Calculated properties

Formula; Space group; Case; Theory; Remark; Result; experiment
ferric oxide; R-3c; F substitutional on O (F_O), x_F = 4.17%; DFT-LDA; doubtful: the cells may be in different spin or electronic states, so their differences needn't come from the stated change; total spin magnetic moment of the cell 58.09 μ_B; -
BaSiSe3(001) surface; C2/m; thickness t = 5.3 Å; vdW-DF3-opt1; -; conduction band minimum below the vacuum level 2.79 eV; -
Nb5S4(101) surface; I4/m; thickness t = 9.3 Å; DFT (PBEsol); -; vacuum work function 3.72 eV; -
Cs2IrPdO6; P-3m1; neutral interstitial Cs (Cs_i), periodic cell with 30 atoms; r2SCAN+D3(BJ); not the ground state; "calculated maximum gap around the Fermi energy 0.357 eV; calculated energy gap between occupied and unoccupied states 0.000 eV"; -
SnGeO4; Pmmm; -; HISS; -; "calculated maximum gap around the Fermi energy 3.893 eV; calculated energy gap between occupied and unoccupied states 3.893 eV"; -
Co3Si(010) surface; Cmcm; thickness t = 7.3 Å; hybrid DFT (HSE06); -; calculated Eg 0.00 eV; bulk Co3Si (phase not stated): band gap 0 eV (metallic, no gap)
AsSeCl; C2/m; two-dimensional (2D) nanosheet, number of layers: 1; HSE06+D3; -; cleaving energy 0.19 J m⁻²; -
ScAuIn5; P4/mmm; neutral In vacancy (12-fold site), 28-atom cell, from the pure elements; DFT (r2SCAN); -; formation enthalpy -0.01 eV; -
Fe3Al2Si(10-10) surface; P63/mmc; thickness t = 8.3 Å; DFT (r2SCAN); -; vacuum work function 4.55 eV; -
CaRhN; P42/mmc; -; hybrid DFT (HSE06); -; mean density of states in a window of roughly ±0.4 eV centred on EF 0.279 states/eV per atom; -
Mg2VIn3S8; R-3m; neutral interstitial Mg (Mg_i), 28-atom supercell, referenced to the pure elements; MACE-MPA-0 (machine-learned potential); -; formation enthalpy -0.80 eV; -
Ba2CrNbO6; Fm-3m; neutral Ba monovacancy (V_Ba), periodic cell with 40 atoms; DFT (r2SCAN); not the ground state; "mean outward relaxation of the nearest neighbours around the defect 0.042 angstrom; maximum host-atom displacement 0.134 angstrom"; -